compound  system  method  remark  result
dissociation of SiH₃I* into SiH₂I* and H* on the Si-terminated HfSi(210) surface (lattice parameters b < c < a)  -  harmonic transition-state theory on r2SCAN+rVV10//rev-vdW-DF2  the same calculation in rev-vdW-DF2 missed its lab check on barriers; the barrier may be far too high, as the path may not begin at the reactant's lowest pose; it probably has a faster way to split  log10 of the forward rate coefficient in s⁻¹ at 200 °C 7.9; log10 of the forward rate coefficient in s⁻¹ at 300 °C 8.9; log10 of the forward rate coefficient in s⁻¹ at 400 °C 9.6; log10 k_b (s⁻¹ per site, unit coverages) at 300 °C 9.4; log10 of the fraction of gas-phase collisions with the surface that lead to reaction at 300 °C 0.0
CH₃CHCH₃* → CH₃CHCH₂* + H* step on a θ-CuAl₂(101) slab with mixed Al/Cu termination  -  harmonic transition-state theory on RPBE//rev-vdW-DF2  -  log10 of the forward rate coefficient in s⁻¹ at 200 °C -1.3; log10 of the forward rate coefficient in s⁻¹ at 300 °C 1.2; log10 of the forward rate coefficient in s⁻¹ at 400 °C 3.0; log10 k_b (s⁻¹ per site, unit coverages) at 300 °C 7.9
CH₃NCH₂(ads) → CH₃NCH(ads) + H(ads) on the Ni(111) surface  -  harmonic transition-state theory on r2SCAN+rVV10//rev-vdW-DF2  the same calculation in rev-vdW-DF2 missed its lab check on barriers  log10 of the forward rate coefficient in s⁻¹ at 200 °C 12.5; log10 of the forward rate coefficient in s⁻¹ at 300 °C 12.6; log10 of the forward rate coefficient in s⁻¹ at 400 °C 12.7; log10 k_b (s⁻¹ per site, unit coverages) at 300 °C 7.6; log10 of the fraction of gas-phase collisions with the surface that lead to reaction at 300 °C 0.0
the reaction TaI5* → TaI4* + I* on Si-terminated TaSi2(10-12) precovered with 7.9 Cl per nm²  1.53 nm² cell  harmonic transition-state theory on RPBE//rev-vdW-DF2  the surface itself rearranges; the layer rearranges into a lower form than its reference; an adsorbed state may be short-lived; counts from the reactant's rearranged layer; the top may be too high, as its layer is in a higher form than the reactant's; may include a further rebuilding of the surface; only an estimate, as no saddle converged; may be too fast, as any rise to the separated fragments isn't counted; the reactant is unbound in this method, so this means little  log10 of the forward rate coefficient in s⁻¹ at 200 °C 2.1; log10 of the forward rate coefficient in s⁻¹ at 300 °C 3.9; log10 of the forward rate coefficient in s⁻¹ at 400 °C 5.2
reaction MoH2Cp2* + H* → MoHCp2* + H2* on Mo(321) precovered with 10.8 H per nm²  surface cell area 1.67 nm²  harmonic transition-state theory on optB88-vdW//rev-vdW-DF2  the same calculation in rev-vdW-DF2 missed its lab check on clean surfaces' barriers; an adsorbate's ring lies on the surface, and has nearly left its metal; the barrier may be too high, as the path starts above the reactants' lowest state; may be too fast, as any rise to the separated fragments isn't counted  base-10 logarithm of the per-site forward rate constant in s⁻¹ at 200 °C and unit coverages -8.9; base-10 logarithm of the per-site forward rate constant in s⁻¹ at 300 °C and unit coverages -5.1; base-10 logarithm of the per-site forward rate constant in s⁻¹ at 400 °C and unit coverages -2.3
reaction Cu(CH3)* → Cu* + CH3* on Al/Cu-terminated η2-CuAl(001) (axes b < c < a)  -  harmonic transition-state theory on RPBE//rev-vdW-DF2  -  log10 of the forward rate coefficient in s⁻¹ at 200 °C 6.8; log10 of the forward rate coefficient in s⁻¹ at 300 °C 7.9; log10 of the forward rate coefficient in s⁻¹ at 400 °C 8.7; log10 k_b (s⁻¹ per site, unit coverages) at 300 °C 7.8
Mo((CH₃)₃CN)2(NH₃)* → Mo((CH₃)₃CN)2* + NH₃* over Mo/N-terminated β-Mo₂N(001)  -  harmonic transition-state theory on rev-vdW-DF2  this method missed its lab check on barriers; the program warned about an electronic state  log10 of the forward rate coefficient in s⁻¹ at 200 °C 11.2; log10 of the forward rate coefficient in s⁻¹ at 300 °C 11.7; log10 of the forward rate coefficient in s⁻¹ at 400 °C 12.0; log10 k_b (s⁻¹ per site, unit coverages) at 300 °C 4.9
PF₂O(ads) → PFO(ads) + F(ads) on the Rh(100) surface  -  harmonic transition-state theory on RPBE//rev-vdW-DF2  -  log10 of the forward rate coefficient in s⁻¹ at 200 °C 2.5; log10 of the forward rate coefficient in s⁻¹ at 300 °C 4.3; log10 of the forward rate coefficient in s⁻¹ at 400 °C 5.5; log10 k_b (s⁻¹ per site, unit coverages) at 300 °C 5.4
reaction Hf(N(CH3)2)3(NH2)(Cp)* + H* → Hf(N(CH3)2)2(NH2)(Cp)* + HN(CH3)2* on Hf/N-terminated HfN(100)  -  harmonic transition-state theory on RPBE//rev-vdW-DF2  a much lower path may exist  base-10 logarithm of the per-site forward rate constant in s⁻¹ at 200 °C and unit coverages -6.4; base-10 logarithm of the per-site forward rate constant in s⁻¹ at 300 °C and unit coverages -2.9; base-10 logarithm of the per-site forward rate constant in s⁻¹ at 400 °C and unit coverages -0.5; log10 k_b (s⁻¹ per site, unit coverages) at 300 °C -6.0
CoCl₂* dissociation into CoCl* and Cl* on Si-terminated CoSi₂(111) with 5.4 preadsorbed Co atoms per nm²  surface cell area 1.12 nm²  harmonic transition-state theory on r2SCAN+rVV10//rev-vdW-DF2  the same calculation in rev-vdW-DF2 missed its lab check on clean surfaces' barriers  log10 of the forward rate coefficient in s⁻¹ at 200 °C 6.4; log10 of the forward rate coefficient in s⁻¹ at 300 °C 7.5; log10 of the forward rate coefficient in s⁻¹ at 400 °C 8.2; log10 of the fraction of gas-phase collisions with the surface that lead to reaction at 300 °C 0.0
reaction CH3OH* → CH3* + OH* on Ru(0001) precovered with 1.3 cod per nm²  1.59 nm² cell, cod: 1,5-cyclooctadiene  harmonic transition-state theory on r2SCAN+rVV10//rev-vdW-DF2  the same calculation in rev-vdW-DF2 missed its lab check on clean surfaces' barriers  log10 of the forward rate coefficient in s⁻¹ at 200 °C -1.8; log10 of the forward rate coefficient in s⁻¹ at 300 °C 0.9; log10 of the forward rate coefficient in s⁻¹ at 400 °C 2.8; log10 k_b (s⁻¹ per site, unit coverages) at 300 °C -6.9; log10 of the unblocked reaction probability per gas-surface encounter at 300 °C (no blocking by the layer) -9.0
the reaction ScCp2Cl* → ScCpCl* + (Cp)* on Al/Sc-terminated Al3Sc(111) precovered with 3.4 CH3CH(CH2)CH3 per nm²  2.03 nm² cell  harmonic transition-state theory on r2SCAN+rVV10//rev-vdW-DF2  the same calculation in rev-vdW-DF2 missed its lab check on clean surfaces' barriers; DFT didn't follow the whole path; may be too fast, as any rise to the separated fragments isn't counted  log10 of the forward rate coefficient in s⁻¹ at 200 °C -16.5; log10 of the forward rate coefficient in s⁻¹ at 300 °C -11.7; log10 of the forward rate coefficient in s⁻¹ at 400 °C -8.3; log10 of the unblocked reaction probability per gas-surface encounter at 300 °C (no blocking by the layer) -24.5